Computed values

- La2NiCuSi4 [Amm2], neutral Si-on-Ni antisite, 32-atom cell, from the pure elements: HSE (remark: doubtful: it includes the strain energy of another functional's geometry) E_form 1.61 eV
- V2Se3, point defect v_Se^0 (site 1 of 3) in a sheet, 30-atom cell, V-rich: r²SCAN E_form 1.88 eV
- NaLi2LaBi2 [C2/m, monoclinic], point defect V_Li^0, 24-atom cell, from the pure elements: HSE (remark: doubtful: it includes the strain energy of another functional's geometry) E_form 1.49 eV
- Ti6FeIn2 [P-62m], neutral Fe-on-In antisite, 27-atom cell, from the pure elements: SevenNet-0 (machine-learned potential) E_form 0.01 eV
- In4Ga3As7 [P1], neutral Ga vacancy (site 3 of 3), 28-atom cell, from the pure elements: DFT-LDA (remark: doubtful: it includes the strain energy of another functional's geometry) E_form 3.42 eV
- Ti3CrCN3 [R3m, rhombohedral], point defect N_C^0, 32-atom cell, from the pure elements: HSE (remark: doubtful: it includes the strain energy of another functional's geometry) E_form -1.61 eV
- BaPd2Ag4 [I4/mmm], neutral Ag vacancy, 28-atom cell, from the pure elements: PET-MAD-S 1.6 (machine-learned potential) E_form 0.20 eV
- Pd2ZnIn [Fm-3m, cubic], point defect V_Zn^0, 32-atom cell, from the pure elements: HSE (remark: doubtful: it includes the strain energy of another functional's geometry) E_form 1.51 eV
- Ca8Sb5P [I-4], neutral Sb vacancy (site 2 of 2), 28-atom cell, from the pure elements: r²SCAN E_form 0.61 eV
- Ga2B3P5 [Imm2, orthorhombic], point defect V_P^0 (next to 3 B), 30-atom cell, from the pure elements: r²SCAN E_form 3.26 eV
- Ca3Cu4 [R-3, rhombohedral], point defect N_i^0, 28-atom cell, Cu-rich: MS-PBEl (remark: doubtful: it includes the strain energy of another functional's geometry) E_form -0.10 eV
- ordered Si0.5Ge0.25Sn0.25 [Ama2, orthorhombic], point defect V_Si^0 (next to 1 Ge and 3 Si), 32-atom cell, from the pure elements: r²SCAN (remark: doubtful: a label or description may not fit the structure that was computed) E_form -0.23 eV
- Sc4RhPt2Pd [R-3m], neutral Pt-on-Pd antisite, 32-atom cell, from the pure elements: GGA-PBEsol E_form -0.50 eV
- Pt2AgTe3 [P-3m1, trigonal], point defect V_Te^0, 36-atom cell, from the pure elements: HSE (remark: doubtful: it includes the strain energy of another functional's geometry) E_form 2.64 eV
- CaLaAuGe [F-43m], neutral B interstitial, 32-atom cell, from the pure elements: PET-OMAD-S (machine-learned potential) E_form 1.46 eV
- Ca2AuO2Br [R-3m, rhombohedral], point defect V_Au^0, 24-atom cell, from the pure elements: HSE (remark: doubtful: it includes the strain energy of another functional's geometry) E_form 2.53 eV